First-principles data

At the r²SCAN level, a substitutional indium dopant complexed with a substitutional indium dopant in α-Ge (total magnetic moment 0 μB for q = 0 and 1 μB for q = -1) (remark: the pair isn't bound at some charges) shows a configuration coordinate displacement ΔQ for the 0/-1 transition of 1.82 amu^½ Å and a maximum displacement of any atom between the q = 0 and q = -1 geometries of 0.07 Å. According to HSE, Al-doped ferroelectric ZrO2 (Pca21, 6.25% cation substitution, 1.56% of O sites vacant for charge compensation) with dopants filling adjacent (001) cation planes one after another (unstressed Zr30Al2O63 supercell, single-domain, long axis labelled 1, positive 3 along the polarization relative to the fluorite parent phase) (remark: not checked against measurements) has a second-order elastic constant C44 of 76 GPa, a second-order elastic constant C55 of 58 GPa and a second-order elastic constant C66 of 104 GPa. According to harmonic transition-state theory on optB88-vdW//rev-vdW-DF2, the reaction Rh(cod)(Cp)* + O* → Rh(cyclo[CH2CH2CHCHCH2CHCHCH])(Cp)* + OH* on Rh(111) precovered with 7.6 O per nm² (1.57 nm² cell, cod: 1,5-cyclooctadiene) (remark: the same calculation in rev-vdW-DF2 missed its lab check on clean surfaces' barriers; the layer rearranges into a higher form than its reference, and a lower one may exist; the layer has a lower arrangement that the search missed; the search may have missed a lower arrangement of the layer; may be too fast, as any rise to the separated fragments isn't counted) has a log10(k_f/s⁻¹) at 200 °C, per site at unit coverages of 5.1, a log10(k_f/s⁻¹) at 300 °C, per site at unit coverages of 6.6 and a log10(k_f/s⁻¹) at 400 °C, per site at unit coverages of 7.6. At the transition-state theory on HSE06-D3(BJ)//r2SCAN+rVV10 level, the reaction N2H4(g) → N2H3* + H* (dissociative adsorption; N2H3 goes to the In rest atom and H to the In adatom) at an adatom and the nearest rest atom (bare In and bare In) on InN (0001) surface, 2×2, In adatoms, otherwise adsorbate-free (cell cross-section 1.30 nm² parallel to the surface) (remark: r2SCAN+rVV10 missed its lab check on barriers; a structure isn't fully relaxed; its electronic state is in doubt; the surface has already gained unpaired spins) shows a log k (base 10, s⁻¹) referenced to the adsorbed state, T = 400 °C of 3.6, a log k (base 10, s⁻¹) referenced to the adsorbed state, T = 550 °C of 5.4 and a log k (base 10, s⁻¹) referenced to the adsorbed state, T = 700 °C of 6.6. According to r2SCAN molecular dynamics, the recoil ejection of AlF from the surface of initially adsorbate-free Al(110) slab with F added at an areal density of 8.9 nm⁻² (outward-normal kick to the whole AlF group incl. shared ligands, 7 Al-Al and 1 F-Al bonds to the surface, Al 4.31 Å below the highest atom, 0.90 nm² cell, 0 K, single trajectory at 6.032 eV recoil) has a force pulling the AlF fragment back toward the surface at 10.34 fs of 4.31 eV/Å, a force pulling the AlF fragment back toward the surface at 25.31 fs of 3.56 eV/Å, a force pulling the AlF fragment back toward the surface at 43.96 fs of 1.67 eV/Å, a force pulling the AlF fragment back toward the surface at 69.39 fs of 0.64 eV/Å, a force pulling the AlF fragment back toward the surface at 102.06 fs of 0.37 eV/Å and a force pulling the AlF fragment back toward the surface at 144.56 fs of 0.34 eV/Å. According to r²SCAN, an O atom (bonded to 4 In; 3.12 Å from the defect) at an O vacancy (charge 0; the missing O was bonded to 3 In and 1 Zn; nearest metals In at 2.0 Å, In at 2.2 Å, In at 2.5 Å, Zn at 3.3 Å and In at 3.5 Å) in amorphous indium zinc oxide with an atomic In:Zn ratio of 5:1 (remark: not checked against measurements; a learned potential made the glass; it may ionize in a larger cell; with the core hole its sign may differ) has an O 1s binding energy shift in the initial-state approximation, relative to the O mean in the pristine film of 0.41 eV and an O 1s binding energy shift in the initial-state approximation, relative to the same atom without the defect of -0.06 eV. At the GGA-PBEsol level, cubic zinc-blende ZnS with 41.7% of the cations substituted by Mg (zero stress, one Zn28Mg20S48 special quasirandom structure (SQS)) (remark: not checked against measurements) shows a lattice parameter a of 5.478 Å. According to HISS + one-dimensional multiphonon theory with HSE06 coupling, carbon at the silicon position complexed with an oxygen-site vacancy in quartz (O2Si) (#154) (spin-polarized, total moment 0 μB at charge state 0 and 1 μB at charge state -1, not the lowest-energy structure but a metastable one at charge state -1) (remark: from an extrapolated curve; such values missed their lab check badly, and real capture can be far faster) has an electron capture cross section by direct multiphonon emission at 300 K for the defect in charge state 0 of 4.7e-18 cm². At the DD-r2SCAN level, titanium at the hafnium position complexed with interstitial hydrogen in m-HfO2 (spin-polarized, total moment 1 μB at charge state 0 and 0 μB at charge state -1, not the lowest-energy structure but a metastable one at charge state 0) (remark: one charge is never the lowest (negative U)) shows a transition level ε(-/0) measured from the VBM of 4.91 eV and a transition level ε(-/0) measured down from the CBM of 1.67 eV. At the rev-vdW-DF2 level, an ordered monolayer of the sulfonic acid C6H6O3S (R-SO3H → RSO3* + ½ H2, R = phenyl) on pristine (110) face of NiAl (4.33 × 10¹⁴ molecules/cm², 2 per cell) (remark: this kind of calculation missed its lab check) shows a d_SAM (top uncoated-surface atom to top adsorbate atom, excl. H) of 6.9 Å. At the PBEsol ΔSCF on r2SCAN+rVV10 geometries level, a C atom (bonded to 3 H and Al, and to W of the surface) of intact adsorbed AlMe2Cl on bare W(110) slab (θ = 0.88 nm⁻²) (remark: not checked against measurements; at best metastable, as a reacted form is lower) shows a vacuum-referenced C 1s BE shift (adsorbate-free substrate's work function added) from the vapor-phase Me2AlCl value for C with bonds to 3 H and Al of -1.63 eV. At the LAK ΔSCF on r2SCAN geometries level, an O atom (bonded to 1 Hf at 2.07 Å and 3 Ti at 2.09 to 2.34 Å; 2.9 Å from the defect's centre; 1.3 Å outside the electrode's outer plane that the polarization points towards) at Cl on N's site (0.9 Å into the electrode from the electrode's outer plane that the polarization points towards) in a stack of orthorhombic Hf0.5Zr0.5O2 thin film between (111)-oriented TiN electrodes, with 5.6 additional oxygen atoms per square nanometer (remark: atoms' shifts narrowly missed their lab check; one small model of the interface; the oxide has a head-to-head domain wall; the shift's zero is unsure by a few tenths of an eV) shows an O 1s core-level binding-energy shift relative to the mean line 3 to 5.5 Å from the metal in the defect-free orthorhombic Hf0.5Zr0.5O2 of -0.36 eV. According to HSE06-D3//r2SCAN+rVV10, octafluorocyclobutane adsorbed on hydroxylated β-Ga2O3(010), with 5.8 terminal OH and 5.8 bridging OH per nm² (0.73 intact molecules per nm²) (remark: not checked against measurements) has an E_ads (negative for stable adsorption) of -0.38 eV. According to HSE, aluminum at the zirconium position complexed with interstitial hydrogen in m-O2Zr (charge +1, spin 1/2, about C1 symmetry, nucleus: Al with 6 O at 1.88 to 2.17 Å, part of the defect, 2.95 Å from the atom with the most spin) (remark: a lower, rearranged state exists) has an e²qQ/h of ²⁷Al of 6.95 MHz, an asymmetry parameter η of 0.24, a N↑ − N↓ in the atom's Voronoi cell of -0.003 electrons, a site-projected net spin of p character (PAW sphere) of -0.001 electrons and an atomic d spin population ρ_d (PAW sphere) of -0.001 electrons. According to r2SCAN+rVV10 on rescaled rev-vdW-DF2 geometries, one Rh atom filling a single Ir vacancy 2.3 Å beneath the Al/Ir-terminated (110) facet of IrAl (remark: the same calculation in rev-vdW-DF2 missed its lab check on pure metals) has a ΔE_sub (Rh from Rh(s), Ir to Ir(s)) of -0.26 eV and an energy change on moving the impurity to this site from an equivalent site 4.4 Å below the surface of -0.07 eV. According to transition-state theory on rev-vdW-DF2//r2SCAN+rVV10, the reaction S-H* + ZnEt2 → S-ZnEt* + C2H6 (first ligand exchange) on zinc-blende ZnS(110) with 1 ML H2S relative to surface Zn, 1/3 ML of it dissociated into SH and H (cell cross-section 1.22 nm² parallel to the surface) (remark: r2SCAN+rVV10 missed its lab check on barriers; the reference surface relaxed to a lower form) has a log k (base 10, s⁻¹) referenced to the adsorbed state, T = 100 °C of 8.9, a log k (base 10, s⁻¹) referenced to the adsorbed state, T = 200 °C of 9.6, a log k (base 10, s⁻¹) referenced to the adsorbed state, T = 300 °C of 10.1 and a log k (base 10, s⁻¹) referenced to the adsorbed state, T = 400 °C of 10.4. At the PW6B95-D3(BJ)//ωB97X-D3(BJ) level, the exchange reaction RhF6(g) + AlI3(g) → RhF5I(g) + AlFI2(g) (remark: not checked against measurements; spin-contaminated; a ground state's spin is unsure) shows an enthalpy change from reactants to products at 298 K of -198.7 kJ/mol. At the HSE level, rhenium at the silicon position in beta-N4Si3 (charge +1, spin 1, about Cs symmetry, nucleus: Si with 4 N at 1.71 to 1.75 Å, 3.15 Å from the atom with the most spin) shows a N↑ − N↓ in the atom's Voronoi cell of 0.009 electrons, a s contribution to the site's PAW-sphere spin magnetisation of 0.002 electrons, a site-projected net spin of p character (PAW sphere) of 0.006 electrons and an atomic d spin population ρ_d (PAW sphere) of 0.002 electrons. According to r²SCAN, an O atom (neighbours Ga at 1.82 Å (which has 4 O), Zn at 1.95 Å (3 O), Ga at 2.07 Å (6 O); 2.59 Å from the defect) at interstitial H (charge -1; as H on metal; nearest metals Ga at 1.6 Å, Zn at 2.2 Å, Zn at 2.6 Å, Ga at 3.1 Å and Ga at 3.2 Å) in amorphous In-Ga-Zn oxide (In:Ga:Zn = 1:2:1) (remark: such values missed their lab check; a learned potential made the glass; usually not the lowest form at this charge; includes a lasting rearrangement of the glass) has a C_Q(¹⁷O) of 5.44 MHz and an electric field gradient asymmetry parameter of 0.67. At the r²SCAN level, a single arsenic vacancy near the interface of fully strained In0.5Ga0.5As on (001)-oriented InP (In0.5Ga0.5As side of interface 1, d = 0.8 Å, NN = 1 Ga + 3 In) (remark: one site in one model; one charge is only metastable; the same calculation in HSE06 missed its lab check) shows an E_t − E_v (+3/+2), In0.5Ga0.5As of -0.31 eV, an E_t − E_v (+3/+1), In0.5Ga0.5As of -0.52 eV, an E_t − E_v (+2/+1), In0.5Ga0.5As of -0.73 eV, an E_t − E_v (+1/0), In0.5Ga0.5As of 0.45 eV, an E_t − E_v (+1/-1), In0.5Ga0.5As of 0.39 eV and an E_t − E_v (0/-1), In0.5Ga0.5As of 0.34 eV. At the G0W0@ωB97X-D3(BJ)//ωB97X-D3(BJ) level, gaseous Te(CF3) (name: (trifluoromethyl)tellurium) (remark: not checked against measurements) shows a binding energy of occupied level 13, counted from the highest, with levels of like energy grouped of 23.5 eV, a binding energy of occupied level 14, counted from the highest, with levels of like energy grouped of 23.6 eV, a binding energy of occupied level 15, counted from the highest, with levels of like energy grouped of 38.2 eV and a binding energy of occupied level 16, counted from the highest, with levels of like energy grouped of 40.9 eV. According to r²SCAN, InGaZnO4 (R3m) with Mn on 11.1% of the Zn sites (1.4×10²¹ cm⁻³) (crystal with Ga and Zn in separate layers, periodic array of neutral dopants, at the undoped r2SCAN lattice, no spin-orbit coupling) (remark: not checked against measurements; the valence band edge is ill-defined) has a computed centre of the second-lowest majority-spin Mn d defect level in the gap relative to the valence-band edge of 1.20 eV, a computed bottom of the second-lowest majority-spin Mn d level in the gap (above the valence band edge) of 1.15 eV, a computed top of the second-lowest majority-spin Mn d level in the gap (above the valence band edge) of 1.25 eV, a filling of the second-lowest spin-majority Mn d state in the bandgap of 100 % and a share on Mn of the second-lowest majority-spin Mn d level in the gap of 69 %. According to r²SCAN, Fe on Zr's site in PbZrO3 (Pbam) has an unpaired-spin count for q = -4 of 4, a μ_Fe in the PAW sphere at defect charge state q = +3 of 2.42 Bohr magnetons, a μ_Fe in the PAW sphere at defect charge state q = +1 of 2.49 Bohr magnetons, a μ_Fe in the PAW sphere at defect charge state q = 0 of 3.35 Bohr magnetons, a μ_Fe in the PAW sphere at defect charge state q = -1 of 4.10 Bohr magnetons and a μ_Fe in the PAW sphere at defect charge state q = -2 of 3.63 Bohr magnetons. According to r²SCAN, an O atom (bonded to 1 In and 2 Ga; 3.64 Å from the defect) at interstitial H (charge -1; as a hydroxyl; nearest metals Ga at 2.4 Å, Ga at 2.4 Å, Ga at 2.5 Å, In at 2.6 Å and Ga at 2.8 Å) in amorphous In-Ga-Zn oxide (In:Ga:Zn = 1:4:1) (remark: not checked against measurements; a learned potential made the glass; metals trap two of the electrons, and in HSE06 such forms are almost never as stable as charge +1; includes a lasting rearrangement of the glass; without the cell's charged background, about 0.2 eV higher per unit of positive charge; with the core hole its sign may differ) has an O 1s binding energy shift in the initial-state approximation, relative to the O mean in the pristine film of 0.15 eV and an O 1s binding energy shift in the initial-state approximation, relative to the same atom without the defect of -0.23 eV. At the r²SCAN level, Se-doped BP (F-43m, 6.25% of P sites substituted, 2.7×10²¹ cm⁻³) (periodic dopants in the neutral charge state, lattice vectors of the r2SCAN-relaxed undoped host, spin-orbit effects omitted) (remark: the same calculation in HSE06 missed its lab check) shows a computed host band gap change from the same number of free electrons alone (jellium countercharge, no dopant atoms) of -0.020 eV, an electron optical effective mass (undoped host, same electron concentration, jellium background) of 0.443 m_0 and an unscreened plasma energy ħω_p of the undoped host at the same electron density in jellium of 2.89 eV. At the rev-vdW-DF2 level, an ordered monolayer of the phosphonic acid C4H11O3P (R-PO(OH)2 → RPO3H* + H*, R = butyl, H* on a surface anion) on rutile SnO2, clean (110) surface (3.11 × 10¹⁴ molecules/cm², 2 per cell) (remark: this kind of calculation missed its lab check; sensitive to the slab's thickness; such changes were mostly too negative; a proton has passed between the heads, so the equation gives their average form) shows a ΔWF upon coating (vacuum-level offset, band bending not included) of -1.59 eV. At the DD-PBE0 on HSE06 geometries level, cadmium at the gallium position in hexagonal GaN (charge 0, spin 1/2, about Cs symmetry, nucleus: Ga with 4 N at 1.93 to 1.94 Å, 1.94 Å from the atom with the most spin, mean of 2 alike) (remark: the isotropic part lacks core polarization) shows a Fermi contact term for ⁶⁹Ga of -85.3 MHz and an anisotropic part (A∥ − a_iso)/2 of the ⁶⁹Ga hyperfine interaction of 1.72 MHz. At the GGA-PBEsol level, amorphous-phase Al3V (quenched from the melt, started from a ferromagnetic spin configuration) (remark: a learned potential made the glass) shows a mass-to-volume ratio m/V of 3.53 g cm⁻³ and a volume change from the I4/mmm crystal with as many atoms (uncertain by 0.5 points or more) of 7.6 %. According to transition-state theory on PBEsol with r2SCAN+rVV10's prefactor, a single Ta adatom on Mo(110) with both in-plane lattice constants reduced by 1.5% (remark: not checked against measurements) has a single-path hopping rate in the most favourable direction at 25 °C of 3200 s⁻¹, a single-path hopping rate in the most favourable direction at 100 °C of 170000 s⁻¹, a single-path hopping rate in the most favourable direction at 250 °C of 1.6e+07 s⁻¹ and a single-path hopping rate in the most favourable direction at 400 °C of 2.1e+08 s⁻¹. At the harmonic transition-state theory on rev-vdW-DF2 level, cyclo[CCCH2CH2CHCHCH2CH2]_ads → cyclo[CCCH2CH2CCHCH2CH2]_ads + H_ads at the iridium (100) surface (remark: this method missed its lab check on barriers) shows a lg(k_fwd/s⁻¹) at 200 °C of 11.9, a lg(k_fwd/s⁻¹) at 300 °C of 12.1, a lg(k_fwd/s⁻¹) at 400 °C of 12.3 and a common logarithm of the rate constant of the back reaction in s⁻¹ per site, at 300 °C and unit coverages of 7.4. At the r2SCAN+rVV10 level, a C atom (bonded to 3 H and N; one of 8 alike) of intact adsorbed Zr(NMe2)4 on bare Cu(111) slab (θ = 0.67 nm⁻²) shows a smallest bonded C–H distance of 1.09 Å, a maximum C–H bond length of 1.10 Å, a C-N bond distance of 1.45 Å and a height along the surface normal, measured from the adsorbate-free slab's topmost heavy atom of 3.2 Å. At the HSE level, N on O's site next to Na on Mg's site in MgO (Fm-3m) (charge -1, spin 1/2, about C4v symmetry, nucleus: Mg with 5 O at 2.05 to 2.11 Å and 1 N at 2.10 Å, 2.1 Å from the atom with the most spin) (remark: the isotropic part lacks core polarization) shows a ²⁵Mg A-tensor eigenvalue closest to zero of -10.2 MHz, an intermediate-magnitude principal value of the ²⁵Mg hyperfine tensor of -10.2 MHz and a magnesium-25 hyperfine interaction along the principal axis of strongest coupling of -18.2 MHz.